First-principles data

rhombohedral Al2AuCoTl2 (R-3m) by SevenNet-l3i5 (machine-learned potential) -> cell volume per atom 20.9 A^3/atom
monoclinic Cd5Mg2O8Zn (Cm) by MACE-MPA-0 (machine-learned potential) -> cell volume per atom 15.1 A^3/atom